DFT results

Crystal; Case; Theory; Remark; Result
gas-phase reaction Al(CH3)2Cp → Al(CH3)2 + Cp; -; RPBE//PBE0-D3(BJ); not checked against measurements; heat of reaction, ΔH, at 298 K 272.4 kJ/mol
gas-phase reaction Si(NEt2)4 + H2O → Si(NEt2)3(OH) + HNEt2; -; r²SCAN-D4//PBE0-D3(BJ); not checked against measurements; ΔrH(298 K) -50.5 kJ/mol
vapor-phase CH3OH addition to MoOF4 producing Mo(CH3O)(OH)F4; -; ωB97M-V//ωB97X-D3(BJ); not checked against measurements; "reaction enthalpy ΔH_r (298 K) 6.6 kJ/mol; Gibbs free energy of reaction at 100 °C and 1 bar 62.5 kJ/mol; Gibbs free energy of reaction at 200 °C and 1 bar 77.7 kJ/mol; Gibbs free energy of reaction at 300 °C and 1 bar 92.5 kJ/mol; Gibbs free energy of reaction at 400 °C and 1 bar 107.2 kJ/mol"
gas-phase reaction Al(MeCp)(CH3)2 → Al(MeCp) + C2H6; -; CCSD(T)//PBE0-D3(BJ); not checked against measurements; heat of reaction, ΔH, at 298 K 48.8 kJ/mol
the gas-phase ligand exchange Ni(CH2CHCH2)Cp + SiH2Cl2 → NiHCp + SiHCl2CH2CHCH2; -; PW6B95-D3(BJ)//ωB97X-D3(BJ); not checked against measurements; reaction enthalpy ΔH_r (298 K) 81.4 kJ/mol
the gas-phase reaction AlH(CH3)I → AlH(CH3) + I; -; r²SCAN+rVV10//PBE0-D3(BJ); not checked against measurements; heat of reaction, ΔH, at 298 K 348.8 kJ/mol
the gas-phase reaction Hf(CH3O)3Cp + cyclo[CH2SiH2CH2SiH2] → Hf(CH2SiH2CH2SiH2OCH3)(CH3O)2Cp; "second reactant: a molecular model of a carbosilane ring of two Si; surface modeled: a low-k organosilicate"; r²SCAN-D4//ωB97X-D3(BJ); "not checked against measurements; the new group bends back onto the metal, which a surface may not allow; the bond is only partly broken in the product"; reaction enthalpy ΔH_r (298 K) -52.5 kJ/mol
oxidative addition MoBr4(g) + NH3(g) → MoH(NH2)Br4(g); -; r²SCAN-D4//ωB97X-D3(BJ); the same calculation in ωB97M-V missed its lab check on transition metals' reaction enthalpies; reaction enthalpy ΔH_r (298 K) 74.8 kJ/mol
the gas-phase ligand exchange ZnCl2 + Si2H6 → ZnHCl + SiH3SiH2Cl; -; ωB97M-V//ωB97X-D3(BJ); not checked against measurements; "reaction enthalpy ΔH_r (298 K) 22.5 kJ/mol; Gibbs free energy of reaction at 100 °C and 1 bar 15.7 kJ/mol; Gibbs free energy of reaction at 200 °C and 1 bar 13.7 kJ/mol; Gibbs free energy of reaction at 300 °C and 1 bar 11.7 kJ/mol; Gibbs free energy of reaction at 400 °C and 1 bar 9.6 kJ/mol"
homogeneous gas-phase protolytic reaction between GeH4 and HI producing GeH3I and H2; -; PBE0-D3(BJ)//ωB97X-D3(BJ); -; reaction enthalpy ΔH_r (298 K) -64.6 kJ/mol
the gas-phase reaction GeH3(NiPr2) → GeH3(NHiPr) + propene; -; ωB97M(2)//PBE0-D3(BJ); not checked against measurements; ΔrH(298 K) 63.6 kJ/mol
gas-phase reaction BiH2(nPr) → BiH3 + propene; -; r²SCAN-D4//PBE0-D3(BJ); not checked against measurements; ΔrH(298 K) 91.0 kJ/mol
gas-phase ligand exchange Cu(Me-amd) + BH3 → CuH + BH2N(C(CH3)(NCH3))(CH3); Me-amd: N,N'-dimethylacetamidinate; ωB97M-V//ωB97X-D3(BJ); not checked against measurements; "reaction enthalpy ΔH_r (298 K) -98.0 kJ/mol; Gibbs free energy of reaction at 100 °C and 1 bar -97.6 kJ/mol; Gibbs free energy of reaction at 200 °C and 1 bar -97.1 kJ/mol; Gibbs free energy of reaction at 300 °C and 1 bar -96.5 kJ/mol; Gibbs free energy of reaction at 400 °C and 1 bar -95.8 kJ/mol"
gas-phase protolysis Ir(acac)(CO)2 + HCl → IrCl(CO)2 + Hacac; Hacac: acetylacetone (enol), acac: acetylacetonate; PBE0-D3(BJ)//ωB97X-D3(BJ); the same calculation in ωB97M-V missed its lab check on transition metals' reaction enthalpies; reaction enthalpy ΔH_r (298 K) 75.9 kJ/mol
gas-phase reaction Hf(MeCp)2(CH3)2 + SiH3OH → Hf(OSiH3)(MeCp)(CH3)2 + MeCpH; "second reactant: a molecular model of a lone silanol, in its smallest model; surface modeled: silica; MeCpH: 1-methylcyclopentadiene"; ωB97M-V//ωB97X-D3(BJ); not checked against measurements; "reaction enthalpy ΔH_r (298 K) -5.2 kJ/mol; Gibbs free energy of reaction at 100 °C and 1 bar -26.4 kJ/mol; Gibbs free energy of reaction at 200 °C and 1 bar -30.9 kJ/mol; Gibbs free energy of reaction at 300 °C and 1 bar -35.1 kJ/mol; Gibbs free energy of reaction at 400 °C and 1 bar -39.2 kJ/mol"
gas-phase reaction Si(CH3)3(N(CH3)2) → SiH(CH3)3 + CH3NCH2; -; CCSD(T)//PBE0-D3(BJ); not checked against measurements; heat of reaction, ΔH, at 298 K 144.8 kJ/mol
gas-phase formation of SiH2ClCH3 and Al(CH3)2Cl from SiH2Cl2 and Al(CH3)3 via ligand exchange; -; PBE0-D3(BJ)//ωB97X-D3(BJ); not checked against measurements; reaction enthalpy ΔH_r (298 K) -87.1 kJ/mol
oxidative addition Ru(CO)3(g) + H2O(g) → RuH(OH)(CO)3(g); -; r²SCAN-D4//ωB97X-D3(BJ); the same calculation in ωB97M-V missed its lab check on transition metals' reaction enthalpies; reaction enthalpy ΔH_r (298 K) -125.3 kJ/mol
gas-phase reaction RuO4 + Si(NH2)(OSiH3)3 → RuO3(NHSi(OSiH3)3)(OH); "second reactant: a molecular model of an amino group on oxide; surface modeled: silicon oxynitride"; PBE0-D3(BJ)//ωB97X-D3(BJ); "not checked against measurements; a species has a lower, rearranged form"; reaction enthalpy ΔH_r (298 K) 91.4 kJ/mol
the gas-phase reaction MoCl5 + SiF(OSiH3)3 → MoCl4F + SiCl(OSiH3)3; "second reactant: a molecular model of a fluoride; surface modeled: silica"; PW6B95-D3(BJ)//ωB97X-D3(BJ); not checked against measurements; reaction enthalpy ΔH_r (298 K) 44.9 kJ/mol
the gas-phase ligand exchange WOCl4 + SiH2Cl2 → WH(O)Cl3 + SiHCl3; -; CCSD(T)//ωB97X-D3(BJ); not checked against measurements; reaction enthalpy ΔH_r (298 K) -16.7 kJ/mol
the gas-phase reaction HF + Si(NH2)3 → H + SiF(NH2)3; "second reactant: a molecular model of a K centre, which is a threefold Si with an unpaired electron; surface modeled: silicon nitride"; ωB97M-V//ωB97X-D3(BJ); not checked against measurements; "reaction enthalpy ΔH_r (298 K) -130.2 kJ/mol; Gibbs free energy of reaction at 100 °C and 1 bar -112.2 kJ/mol; Gibbs free energy of reaction at 200 °C and 1 bar -107.8 kJ/mol; Gibbs free energy of reaction at 300 °C and 1 bar -103.5 kJ/mol; Gibbs free energy of reaction at 400 °C and 1 bar -99.5 kJ/mol"
oxidative addition PtCl2(CO)(g) + H2(g) → PtH2Cl2(CO)(g); -; PW6B95-D3(BJ)//ωB97X-D3(BJ); "the same calculation in ωB97M-V missed its lab check on transition metals' reaction enthalpies; a species has a lower, rearranged form"; reaction enthalpy ΔH_r (298 K) -1.2 kJ/mol
gas-phase reaction B(iBu)3 → BH(iBu)2 + Me2C=CH2; -; CCSD(T)//PBE0-D3(BJ); not checked against measurements; ΔrH(298 K) 113.3 kJ/mol
gas-phase reaction MoCl5 + NH3 → MoCl4(NH2) + HCl; -; ωB97M(2)//PBE0-D3(BJ); not checked against measurements; ΔrH(298 K) -19.5 kJ/mol
gas-phase reaction SiI3OC(CH3)(CHC(CH3)(O)) → CH3CCC(CH3)O + SiI3OH; -; r²SCAN+rVV10//PBE0-D3(BJ); not checked against measurements; heat of reaction, ΔH, at 298 K 168.2 kJ/mol
gas-phase reaction SnMe(NMe2)3 + NH3 → SnMe(NH2)(NMe2)2 + HNMe2; -; ωB97M(2)//PBE0-D3(BJ); not checked against measurements; ΔrH(298 K) 2.2 kJ/mol
gas-phase oxidative addition Ir(EtCp) + HCl → IrH(EtCp)Cl; -; r²SCAN-D4//ωB97X-D3(BJ); "the same calculation in ωB97M-V missed its lab check on transition metals' reaction enthalpies; strong spin-orbit coupling is left out"; reaction enthalpy ΔH_r (298 K) -355.8 kJ/mol
gas-phase reaction Al(Me-amd)(CH3)2 → Al(Me-amd)(CH3) + CH3; Me-amd: N,N'-dimethylacetamidinate; r²SCAN+rVV10//PBE0-D3(BJ); not checked against measurements; heat of reaction, ΔH, at 298 K 328.3 kJ/mol
oxidative addition RhCl(PF3)2(g) + N2H4(g) → Rh(NH2)2Cl(PF3)2(g); -; ωB97M-V//ωB97X-D3(BJ); "this method missed its lab check on transition metals' reaction enthalpies; a species has a lower, rearranged form; the path may end in a higher isomer of the product; a species is a high-lying triplet, not what would really form"; "reaction enthalpy ΔH_r (298 K) 6.7 kJ/mol; Gibbs free energy of reaction at 100 °C and 1 bar 62.6 kJ/mol; Gibbs free energy of reaction at 200 °C and 1 bar 77.5 kJ/mol; Gibbs free energy of reaction at 300 °C and 1 bar 91.9 kJ/mol; Gibbs free energy of reaction at 400 °C and 1 bar 105.9 kJ/mol"
gas-phase formation of WClF5 and Al(CH3)2F from WF6 and Al(CH3)2Cl via ligand exchange; -; PBE0-D3(BJ)//ωB97X-D3(BJ); not checked against measurements; reaction enthalpy ΔH_r (298 K) 15.0 kJ/mol
gas-phase reaction ZnH(OtBu) → ZnH(OH) + Me2C=CH2; -; r²SCAN-D4//PBE0-D3(BJ); not checked against measurements; ΔrH(298 K) 60.1 kJ/mol